PBE0-D3(BJ)//ωB97X-D3(BJ) gives gaseous NiH(acac)⁺ (doublet, cation of: (acetylacetonato)hydridonickel) a ΔE_elec (quartet − doublet) of 0.26 eV. PBE0-D3(BJ)//ωB97X-D3(BJ) gives gaseous IrOCl⁻ (doublet, anion of: chlorooxoiridium) (remark: a ground state's spin is unsure) a ΔE_elec (quartet − doublet) of 0.10 eV. r2SCAN-D4//ωB97X-D3(BJ) gives gaseous TiHF⁻ (doublet, anion of: fluorohydridotitanium) (remark: a ground state's spin is unsure) a ΔE_elec (quartet − doublet) of -0.01 eV. B2GP-PLYP-D3(BJ)//ωB97X-D3(BJ) gives gaseous MoCp(CO)2 (name: dicarbonyl(cyclopentadienyl)molybdenum) a ΔE_elec (quartet − doublet) of 0.33 eV. PBE0-D3(BJ)//ωB97X-D3(BJ) predicts that gaseous IrMeCl (name: chloro(methyl)iridium) (remark: a ground state's spin is unsure) has a ΔE_elec (quartet − doublet) of 0.12 eV. PBE0-D3(BJ)//ωB97X-D3(BJ) predicts that gaseous Mo(cod)(CO)2⁻ (doublet, anion of: dicarbonyl(1,5-cyclooctadiene)molybdenum) has a ΔE_elec (quartet − doublet) of 0.36 eV. ωB97M-V//ωB97X-D3(BJ) gives gaseous RhOCl⁺ (doublet, cation of: chlorooxorhodium) (remark: a ground state's spin is unsure) a ΔE_elec (quartet − doublet) of 0.12 eV. B2GP-PLYP-D3(BJ)//ωB97X-D3(BJ) gives gaseous WSF2⁻ (doublet, anion of: difluorosulfidotungsten) a ΔE_elec (quartet − doublet) of 0.39 eV. ωB97M-V//ωB97X-D3(BJ) predicts that gaseous ReO(NMe2)⁻ (doublet, anion of: (dimethylamido)oxorhenium) has a ΔE_elec (quartet − doublet) of 0.16 eV. ωB97M-V//ωB97X-D3(BJ) predicts that gaseous MoCpH(CO)⁺ (doublet, cation of: carbonyl(cyclopentadienyl)hydridomolybdenum) has a ΔE_elec (quartet − doublet) of 0.18 eV. B2GP-PLYP-D3(BJ)//ωB97X-D3(BJ) gives gaseous Fe(CO)3(OH2)⁻ (doublet, in loosely held pieces, anion of: aquatricarbonyliron) (remark: a ground state's spin is unsure; spin-contaminated; an electronic state is unsure) a ΔE_elec (quartet − doublet) of -0.68 eV. r2SCAN-D4//ωB97X-D3(BJ) predicts that gaseous Nb(OEt)3⁻ (doublet, anion of: triethoxoniobium) (remark: the ion is at best metastable) has a ΔE_elec (quartet − doublet) of 0.03 eV. PBE0-D3(BJ)//ωB97X-D3(BJ) predicts that gaseous Ti(NMe2)(OH)⁻ (doublet, anion of: (dimethylamido)(hydroxo)titanium) has a ΔE_elec (quartet − doublet) of 0.24 eV. PBE0-D3(BJ)//ωB97X-D3(BJ) predicts that gaseous RuFCl3⁺ (doublet, cation of: trichlorofluororuthenium) has a ΔE_elec (quartet − doublet) of 0.17 eV. ωB97M-V//ωB97X-D3(BJ) gives gaseous Ta(OH)2 (name: dihydroxotantalum) (remark: a ground state's spin is unsure) a ΔE_elec (quartet − doublet) of 0.27 eV. B2GP-PLYP-D3(BJ)//ωB97X-D3(BJ) predicts that gaseous NiCl2⁺ (doublet, cation of: nickel dichloride) (remark: a ground state's spin is unsure) has a ΔE_elec (quartet − doublet) of 0.11 eV.